First-principles data

Formula, Space group, System, Method, Remark, Lattice thermal conductivity perpendicular to the c axis at 300 K [W/m-K], κL ∥ c at 300 K [W/m-K]
4H-silicon carbide, "P63mc, hexagonal", "Se at the C position, 4H, hex. C site, net charge +2, 1E+20 defects/cc, excl. free-carrier scattering", PBEsol (partly with r²SCAN force constants) + T-matrix and Boltzmann transport, the same calculation in r2SCAN missed its lab check on dopants that give free carriers; the defect's scattering is probably a little low, 172, 154